DFT results

HSE run on Ni2Pt7 in No. 162, +0.8% biaxial strain parallel to (11-20) finished: calculated band gap = 0.00 eV
WC run on Pd2CuSn in I4/mmm finished: calculated band gap = 0.00 eV
r2SCANh run on In2Al3As2Sb3 in R3m, -1.5% biaxial strain in the (0001) plane finished: calculated band gap = 1.14 eV
HSE run on YRhIn2 in Cmcm, +1.6% biaxial strain in the (100) plane, other dimensions held finished: calculated band gap = 0.00 eV
GGA-PBEsol run on RbTe in No. 55, at the lattice parameters of CsTe finished: calculated band gap = 0.77 eV
HSE run on cubic BAs in F-43m, +3.38% shear strain between [110] and [001] finished: calculated band gap = 1.68 eV; vs measured: unstrained BAs (cubic, F-43m): band gap 1.81 eV
HSEsol run on epsilon-iron monosilicide finished: calculated band gap = 1.40 eV; vs measured: band gap 0.05 eV (B20, at low temperature, approximate)
HSE run on ScIn2AlN4 in Amm2 finished: calculated band gap = 2.33 eV
HISS run on As3Ba4BiO10 in No. 1 finished: calculated band gap = 3.89 eV
HSE run on Pt2SiSnZr2 in No. 160, at the lattice parameters of Zr2Pt2GeSi finished: calculated band gap = 1.55 eV
HSEsol run on LuO4W in No. 13, P = 5 GPa (remark: doubtful: the run may have ended in a false, metastable or unconverged electronic or spin state) finished: calculated band gap = 0.00 eV
DFT-LDA run on Cs3Au2I in Immm, -2% uniaxial strain along [001] finished: calculated band gap = 2.68 eV
HSE run on AlGaPd2Te8 in No. 2 finished: calculated band gap = 0.00 eV
GLLB-SC run on BiMg2SbSr in No. 156 finished: calculated band gap = 1.91 eV
M11 run on Ca2ISb in No. 166, at the lattice parameters of Pb2SbI finished: calculated band gap = 6.07 eV
HSE run on S2Se4Ti2Zr in No. 12 finished: calculated band gap = 0.42 eV
rMS-RPBEl run on Bi4Se3 in No. 166 finished: calculated band gap = 0.00 eV
HSE03 run on AlMgSn2Y in No. 156, at the lattice parameters of MgYAlGe2 finished: calculated band gap = 0.00 eV
HSE run on CuIrNb2 in No. 123, at the lattice parameters of Nb2IrPd finished: calculated band gap = 0.00 eV
HSE12s run on Ti3Y in No. 63, at the lattice parameters of ScTi3 finished: calculated band gap = 0.00 eV
HSE run on Ba2CuO2F2 in I4/mmm, +3.6% shear strain between [110] and [001] finished: calculated band gap = 0.00 eV
HSE06+D3(BJ) run on SSe2 in No. 5, ε_biax = +2.4% in the (010) plane, all other strains zero finished: calculated band gap = 1.91 eV
r²SCAN run on BeSeTe3Zn3 in No. 38 finished: calculated band gap = 1.63 eV
HSE06+D3(BJ) run on W3MoS2Se6 in P3m1, +0.75% biaxial strain in the (0001) plane finished: calculated band gap = 0.85 eV